Calculated properties

| Compound | Case | Theory | Remark | Work function [eV] |
|---|---|---|---|---|
| HfZrS2Te2 | sheet, +1.5% uniaxial strain in its plane, at right angles to a shortest lattice vector, other dimensions held | r2SCAN+rVV10 | doubtful | 5.06 |
| TaS2 (tantalum sulfide) | isolated sheet, -2.4% uniaxial strain in its plane, at right angles to a shortest lattice vector | r2SCAN meta-GGA | - | 6.03 |
| ReMoTe4 (rhenium molybdenum telluride) | isolated sheet | optB88-vdW | - | 4.50 |
| VCl3 (vanadium chloride) | isolated sheet | DFT (PBEsol) | - | 5.73 |
| MgSi12 (magnesium silicide) | isolated sheet | DFT-LDA | - | 4.63 |
| SnGeBi4Se8 | isolated sheet, +2% biaxial strain in its plane | r2SCAN+D3(BJ) | doubtful | 5.82 |
| GeSeTe | isolated sheet, +0.5% biaxial strain in its plane | DFT (PBEsol) | doubtful | 5.16 |
| Na3Ga3Se4Te2 | sheet | PBEsol+D3(BJ) | doubtful | 5.40 |
| ZrSnSe4 (zirconium tin selenide) | isolated sheet, -0.5% biaxial strain in its plane | r2SCAN meta-GGA | - | 6.15 |
| SnWSeS3 | isolated sheet, on the lattice of WReSeS3 | DFT-LDA | - | 5.60 |
| NbSnSe4 (niobium tin selenide) | isolated sheet, +2% biaxial strain in its plane | DFT (PBEsol) | - | 5.50 |
| MoTaS2Se2 | isolated sheet | BEEF-vdW | doubtful | 6.13 |
| AmOI | isolated sheet | r2SCAN meta-GGA | doubtful | 5.71 |
| WMo2ReS8 | sheet, -1% uniaxial strain along a shortest lattice vector | DFT-LDA | - | 4.33 |
| Ti4Se3Te5 | isolated sheet | DFT (PBEsol) | doubtful | 4.96 |
| TiOCl | isolated sheet | BLYP | - | 4.99 |
| Nb2S3Te | isolated sheet, +1.6% uniaxial strain along a shortest lattice vector | mBEEF | doubtful | 6.13 |
| Ge2S3Te | sheet, -0.8% biaxial strain in its plane | r2SCAN meta-GGA | - | 5.28 |
| MoTe2 (molybdenum telluride) | isolated sheet | rSCAN | - | 4.76 |
| TiSSe | isolated sheet, +2% uniaxial strain in its plane, at right angles to a shortest lattice vector | HSE06 hybrid DFT | - | 5.35 |
| SnTiSSe3 | isolated sheet | DFT (PBEsol) | doubtful | 5.71 |
| AgF (silver fluoride) | isolated sheet, +2% biaxial strain in its plane | DFT (PBEsol) | - | 7.07 |
| GeSSe | isolated sheet | DFT (PBEsol) | doubtful | 5.87 |
| Hf3TiTe8 | sheet | r2SCAN meta-GGA | doubtful | 4.86 |
| TiReS4 (titanium rhenium sulfide) | isolated sheet | DFT (PBEsol) | - | 5.81 |
| NbMoS4 (niobium molybdenum sulfide) | isolated sheet | HSE06 hybrid DFT | - | 6.28 |
| Nb2S2SeTe | isolated sheet | r2SCAN+rVV10 | doubtful | 5.87 |
| CrSbS4 | isolated sheet | DFT-LDA | not the ground state | 6.08 |
| Ga3Hg3Se4Te2 | isolated sheet | r2SCAN meta-GGA | doubtful | 5.13 |
| Cd2SeTe | isolated sheet | DFT-LDA | - | 5.29 |